monoclinic hafnium oxide, complex of substitutional C on the O site and substitutional C on the O site, net charge 0, at one O lattice position having 4 Hf atoms 2.14 to 2.25 Å away and another having 3 Hf atoms 2.04 to 2.14 Å away by DFT-r2SCAN -> Bader charge of Hf (mean over 2 atoms 2.0 Å from the defect's centre) 2.43 e, Bader charge of O (one atom 2.7 Å from the defect's centre) -1.34 e, Bader charge of Hf (one atom 2.7 Å from the defect's centre) 2.61 e, Bader charge of O (one atom 2.8 Å from the defect's centre) -1.36 e, Bader charge of O (one atom 2.9 Å from the defect's centre) -1.29 e, Bader charge of O (one atom 3.0 Å from the defect's centre) -1.35 e